Computed values

formula; symmetry; theory; result; experimental value
BaSrMo2O8; I-4m2; r2SCAN meta-GGA; "electron DOS mass mde 1.2 m0; effective DOS Nc (T = 300 K) 3.3e+19 cm⁻³; energy distance from the lowest conduction band to the next 0.54 eV; valence-band hole effective mass 3.8 m0; m*_DOS,h 14 m0; hole effective density of states (Nv) at 300 K 1.3e+21 cm⁻³"; -
orthorhombic SnSe; #62; r2SCAN meta-GGA; r2SCAN band gap without spin-orbit coupling 0.90 eV; band gap = 0.9 eV (orthorhombic)
CoPdTe4; C2/m; r²SCAN+rVV10; K0 56 GPa; -
Mn2Ni3Rh3; Pmmm; r2SCAN meta-GGA; "G 94.5 GPa; tensile modulus 244 GPa; Poisson ratio 0.29; crystal density 9.82 g/cm³; bulk modulus (K) 195 GPa; universal elastic anisotropy (AU) 0.94"; -
Li1 Te2 Tl3; #72; r²SCAN+rVV10; "number of 6s electrons per thallium atom in filled states 1.8; Tl 6s-band center vs. VBM (occupied states) -5.29 eV; number of 6p electrons per thallium atom in filled states 1.2; number of 5s electrons per tellurium atom in filled states 1.7; Te 5s-band center vs. VBM (occupied states) -10.69 eV; number of 5p electrons per tellurium atom in filled states 4.5"; -
Ag2Pt3O8; C2/m; HSE06 hybrid DFT; calculated electronic band gap 0.00 eV; -
Cl2 Cs1 F2 K1; #107; r2SCAN meta-GGA; "shortest Cl–Cl distance 2.10 Å; nearest-neighbour Cl–F distance 2.19 Å; nearest-neighbour K–F distance 2.51 Å; nearest-neighbour Cs–F distance 2.91 Å"; -
Ba1 Cu2 Sn1 Te4; #23; r²SCAN+rVV10; ΔHf -0.56 eV/atom; -